Calculated properties

AuCa2Pd3Si4 (P-4m2, #115), Cd-for-Au substitution, 1-in-4 replacement
functional: rVV10
remark: doubtful: it includes the strain energy of another functional's geometry
substitution energy: 0.8 eV

In2CuAu3Sn3 (P3m1), Zn substituting for In (4-fold site), 1 in 8
functional: vdW-DF-C09
remark: doubtful: it includes the strain energy of another functional's geometry
substitution energy: 0.2 eV

Ni2Se4Zn (I4_1/amd, #141), In-for-Zn substitution, 1-in-4 replacement
functional: DFT-PBEsol
substitution energy: 0.3 eV

Sr2Cu3InSn4 (P-4m2), Li substituting for Cu (5-fold site), 1 in 12
functional: r2SCAN+SOC
remark: doubtful: it includes the strain energy of another functional's geometry
substitution energy: -0.3 eV

ordered Ga1.5Al0.5NP (Amm2, #38), B-for-Al substitution, 1-in-4 replacement
functional: DFT (r2SCAN)
substitution energy: 2.5 eV

O6Ru2Zn (P4_2/mnm, #136), Mo-for-Ru substitution, 1-in-8 replacement
functional: DFT-PBEsol
substitution energy: -3.5 eV

ordered Cd0.6Hg0.4S0.2Te0.8 (P1, #1), Zn-for-Cd substitution (next to 4 Te), 1-in-9 replacement
functional: DFT (r2SCAN)
substitution energy: 0.0 eV

A15 Cr3Rh (Pm-3n, #223), Ni-for-Rh substitution, 1-in-8 replacement
functional: DFT-PBEsol
substitution energy: -0.1 eV

CSi5 (P2/m, #10), Sb-for-Si substitution (site 3 of 5), 1-in-20 replacement
functional: rVV10
remark: doubtful: it includes the strain energy of another functional's geometry
substitution energy: 1.1 eV

L12 Pt3Sn (Pm-3m), Cu substituting for Sn, 1 in 8
functional: DFT-PBEsol
substitution energy: 1.3 eV

B2 PdAl (Pm-3m), Cd substituting for Pd, 1 in 16
functional: DFT-PBEsol
remark: doubtful
substitution energy: 2.3 eV

AuRbTe (P6_3/mmc, #194), K-for-Rb substitution, 1-in-8 replacement
functional: vdW-DF
substitution energy: 0.1 eV

antiperovskite Ca3SnO (Pm-3m), Cl substituting for Sn, 1 in 7
functional: DFT-PBEsol
substitution energy: 1.4 eV

CSeY2 (P6_3/mmc, #194), Cl-for-Se substitution, 1-in-8 replacement
functional: vdW-DF3-opt1
remark: doubtful: it includes the strain energy of another functional's geometry
substitution energy: -0.7 eV

Mg3Nb6O11 (P-3m1, #164), Sr-for-Mg substitution (4-fold site), 1-in-6 replacement
functional: hybrid DFT (HSE06)
remark: doubtful: it includes the strain energy of another functional's geometry
substitution energy: 0.6 eV

B2 iron monosilicide, Ga-for-Si substitution, 1-in-16 replacement
functional: DFT (r2SCAN)
substitution energy: 0.5 eV

monoclinic InVO4 (C2/m), Ti substituting for In (site 2 of 2), 1 in 4
functional: r2SCAN+D3(BJ)
substitution energy: -3.3 eV

dimanganese boride (I4/mcm, #140), Co-for-Mn substitution, 1-in-16 replacement
functional: PET-OMat-S (machine-learned potential)
substitution energy: 0.4 eV

Ag3Pt (Pm-3m, #221), In-for-Ag substitution, 1-in-24 replacement
functional: PET-OMAD-S (machine-learned potential)
substitution energy: -1.2 eV

4Hb-tantalum(IV) sulfide, N-for-S substitution (site 1 of 2), 1-in-24 replacement
functional: MACE-MPA-0 (machine-learned potential)
remark: doubtful: it includes the strain energy of another functional's geometry
substitution energy: 0.2 eV

Al4Ni3Rh (P4/mmm, #123), Cu-for-Ni substitution (site 1 of 2), 1-in-12 replacement
functional: DFT-PBEsol
substitution energy: 0.8 eV

CaGa3Rh (I4mm, #107), Si-for-Ga substitution (8-fold site), 1-in-15 replacement
functional: DFT-PBEsol
substitution energy: -0.2 eV

BC3K2N3 (Fdd2, #43), P-for-N substitution (5-fold site), 1-in-12 replacement
functional: optB88-vdW
remark: doubtful: it includes the strain energy of another functional's geometry
substitution energy: 2.2 eV

rock salt lead(II) selenide, Br-for-Se substitution, 1-in-16 replacement
functional: DFT (LDA)
remark: doubtful: it includes the strain energy of another functional's geometry
substitution energy: -0.5 eV

Z phase (CrNNb), Sn-for-Cr substitution, 1-in-8 replacement
functional: r2SCAN+rVV10
substitution energy: 2.3 eV

Cu5S7Si2 (P1, #1), As-for-Si substitution, 1-in-4 replacement
functional: rMS-RPBEl
remark: doubtful: it includes the strain energy of another functional's geometry
substitution energy: 1.9 eV

Ca5HSn3 (Fmmm, #69), Cd-for-Ca substitution (4-fold site), 1-in-20 replacement
functional: DFT (r2SCAN)
substitution energy: 0.9 eV

thallium(III) oxychloride, I-for-Cl substitution in a sheet, 1-in-8 replacement
functional: DFT (r2SCAN)
substitution energy: 0.5 eV

Ga2Mg6Pt (P31m, #157), In-for-Mg substitution (13-fold site), 1-in-36 replacement
functional: hybrid DFT (HSE06)
substitution energy: 0.2 eV

CuNiSn2 (P-3m1, #164), In-for-Sn substitution, 1-in-18 replacement
functional: DFT (r2SCAN)
substitution energy: 0.1 eV

AsSb2Sc4Te (P2/m, #10), W-for-Sc substitution (next to 2 As, 3 Sb and 1 Te), 1-in-16 replacement
functional: DFT (r2SCAN)
substitution energy: 4.9 eV

FIrS, Pb-for-Ir substitution in a sheet, 1-in-12 replacement
functional: hybrid DFT (HSE06)
remark: doubtful: it includes the strain energy of another functional's geometry
substitution energy: 0.5 eV